Crystal	Case	Theory	Remark	C_Q(¹¹⁵In) [MHz]
amorphous InGaZnO4 (cooled at 3 K/ps)	In atom (bonded to 6 O; to 5 O without the defect; 2.80 Å from the defect) at interstitial H (charge -1; as a hydroxyl; nearest metals Ga at 2.4 Å, Ga at 2.5 Å, Zn at 2.5 Å, Ga at 2.8 Å and In at 2.8 Å)	LAK on r²SCAN geometries	such values missed their lab check, which had only other elements; a learned potential made the glass; the structure isn't a minimum in HSE06; metals trap two of the electrons, and in HSE06 such forms are almost never as stable as charge +1; includes a lasting rearrangement of the glass	98